With HSE06 ΔSCF on r2SCAN+rVV10 geometries, we obtain for a surface Hf atom (bonded to 6 O; 1.7 Å below the adsorbate-free surface's top heavy atom) beside intact adsorbed hexafluoroacetylacetone (enol) on aminated monoclinic HfO2(001) (bridging NH2: 3.8 nm⁻², bridging OH: 3.8 nm⁻²) (areal coverage of 0.95 per square nanometer) (remark: its lab check passed, but had no case like this; the surface is metastable, as it has a lower form; at best metastable, as a reacted form is lower; a bond of the surface opens; less sure for a transition metal in a compound) a Hf 4f7/2 binding energy shift relative to the substrate peak of 0.07 eV.

Calculations on the band of the O-H stretch of hydrogen-bonded OH bonded to Si (one mode per cell) at the reacting site before the step O-MoCl4* + H2O → O-MoCl3(OH)* + HCl (earlier: MoCl5 binds at O-H and loses Cl as HCl) on α-cristobalite SiO2(101) slab bearing 4.9 single silanols (≡Si-OH) per square nanometer of surface (1.6 nm² surface cell) with r2SCAN+rVV10 (remark: such values missed their lab check in r2SCAN+rVV10) yield a harmonic wavenumber of 3636 1/cm and a harmonic wavenumber after deuteration (H → D) of 2650 1/cm.

Calculations on the reaction Si-O + CH3OH → Si-OCH3 + H-O of one molecule with one Si-O bond in organosilica glass (SiCOH) with equimolar CH3 and Si (model composition Si22C22O33H66) (averaged over 3 representative bonds) with PBE0-D3(BJ) on r2SCAN+rVV10 geometries (remark: the same calculation in r2SCAN+rVV10 missed its lab check on reaction energies; the glass is a bond-switching model) yield a reaction energy relative to the gas-phase molecule and the pristine glass (negative = exothermic) of 0.24 eV.

With harmonic transition-state theory on optB88-vdW//rev-vdW-DF2, we obtain for the conversion of adsorbed CH3CH2OH to adsorbed CH2CH2OH plus adsorbed hydrogen on Ru(0001) covered beforehand by 1.3 COD per nm² (1.59 nm² cell, cod: 1,5-cyclooctadiene) (remark: the same calculation in rev-vdW-DF2 missed its lab check on clean surfaces' barriers; any barrier to entering the layer is left out) a log10 of the reactive sticking probability at 300 °C, assuming no blocking by the layer of -4.2.

With PBEsol ΔSCF on r2SCAN+rVV10 geometries, we obtain for a C atom (bonded to O and Mo; C-O 1.13 Å, C-Mo 2.14 Å) of intact adsorbed Mo(CO)6 on bare (0001)-oriented β-Si3N4 surface (areal coverage of 0.67 per square nanometer) (remark: not checked against measurements; the surface is metastable, as it has a lower form; at best metastable, as a reacted form is lower; less sure, as electrons probably drifted into a level that the hole pulls down) a core-level C 1s binding-energy shift relative to C bonded to O and Mo in gaseous hexacarbonylmolybdenum of -0.26 eV.

With r2SCAN + T-matrix and Boltzmann transport, we obtain for a substitutional Pt impurity at the Ga site (Pt_Ga) in ZnInGaO4 in R3m, #160 (chemically ordered cell, 1E20 defects/cc, each of charge -1, Pt relaxes away from the substitutional site, carrier scattering of phonons omitted, direction-averaged) (remark: this method missed its lab check on dopants that give free carriers; the defect's scattering is probably a little low; the real, disordered material conducts heat much less well) a κ_lat(200 K) of 25.6 W m-1 K-1, a κ_lat(400 K) of 12.7 W m-1 K-1 and a κ_lat(600 K) of 8.55 W m-1 K-1.

With HSE06 on r2SCAN geometries, we obtain for a Ga atom (bonded to 4 O at 1.83 to 1.88 Å) in amorphous Ga-Zn oxide (Ga:Zn = 1:2) (defect-free, quenched sample 5) (remark: such values missed their lab check; a learned potential made the glass) a quadrupole interaction constant C_Q of the ⁷¹Ga nucleus of 15.9 MHz.

With a collision-limit estimate on PBE0-D3(BJ), we obtain for the gas-phase reaction Ti(NMe2)(OMe)3 → Ti(OMe)3 + NMe2 (remark: not checked against measurements) an upper-bound log10 k(p→∞) at 200 °C, with k in s⁻¹ of -10.7, an upper-bound log10 k(p→∞) at 300 °C, with k in s⁻¹ of -5.4 and an upper-bound log10 k(p→∞) at 400 °C, with k in s⁻¹ of -1.6.

Calculations on Ca at the Σ5 (001) twist grain boundary in bcc Mo (one solute atom per 0.99 nm²) with r²SCAN (remark: only its sign was checked against measurements) yield a Rice-Wang change in cleavage work per impurity atom (negative when embrittling), impurity left in place on cleavage of -2.83 eV and a ΔW_sep (solute at its as-cleaved surface site) of -0.46 J/m^2.

With r²SCAN, we obtain for O hopping between interstitial positions in Ta5N6 in P6_3/mcm, #193 (remark: not checked against measurements; the real crystal is probably full of vacancies, unlike this ideal one; a lower path may have been missed) a migration energy E_m along [001] excluding zero-point energy of 2.00 eV and a ZPE-corrected diffusion barrier along [001] of 1.95 eV.

With harmonic transition-state theory on RPBE//rev-vdW-DF2, we obtain for the surface reaction RhCl(CO)2* → Rh(CO)2* + Cl* over MnP-structured RhSi(011), Si-terminated, axes b < a < c, with a preadsorbed I density of 7.6 per nm² (supercell area of 1.58 nm²) (remark: the saddle is mainly another motion than the bond's breaking; may be too fast, as any rise to the separated fragments isn't counted) a log10(k_1/s⁻¹), forward step, T = 200 °C of -4.0, a log10(k_1/s⁻¹), forward step, T = 300 °C of -1.3 and a log10(k_1/s⁻¹), forward step, T = 400 °C of 0.6.

Calculations on Pd in solid solution in TiC in Fm-3m, #225 (Δμ_i ≤ 0 and vacancy E_f ≥ 0 as the only bounds on the rich limits, no limits from other compounds) with optB86b-vdW on r2SCAN geometries (remark: the same calculation in r2SCAN missed its lab check) yield a Q (V_C mechanism, equilibrium, Ti-rich, from the most stable site) of 2.58 eV and an equilibrium E_a for C-vacancy-assisted diffusion from the ground-state site, C-rich of 4.85 eV.